Calculated properties

[PBE0-D3(BJ)//ωB97X-D3(BJ)] bimolecular gas-phase addition step HI + MoO₂Cl₂ → MoO(OH)Cl₂I (remark: not checked against measurements): singlet TS enthalpy relative to isolated reactants (T = 298 K) = 49.1 kJ mol⁻¹
[LAK + Landauer transport] C interstitial at the asymmetric Σ75 (3 4̄ 0)/(2 1̄1 10) grain boundary in bcc Mo (52.2°), MLIP stability rank 72/140 (rank 1 most stable), solute coverage 0.67 atoms/nm² (remark: the same calculation in r2SCAN missed its lab check on pure metals' clean boundaries): added area-specific resistance vs. the undoped boundary = 0.013 fΩ m², resistance-area product = 1.01 fΩ m², mean probability of electron backscattering into the (3 4̄ 0) grain for incidence from that grain = 53.8 %, mean probability of electron backscattering into the (2 1̄1 10) grain for incidence from that grain = 53.1 %, Landauer conductance divided by cross-sectional area = 0.5287 ×10¹⁵ S/m²
[ωB97M-V//ωB97X-D3(BJ)] the gas-phase ion-pair formation e⁻ + GeHEt → GeEt⁺ + H⁻ + e⁻ (remark: not checked against measurements): thermochemical onset at 0 K = 8.88 eV
[RPBE//rev-vdW-DF2] RuCl(CO) adsorbed on the Al-terminated RuAl(100) surface (remark: the same calculation in rev-vdW-DF2 missed its lab check): E_form (ref. Ru(s), CH₄(g), H₂O(g), HCl(g), H₂(g)) = 0.45 eV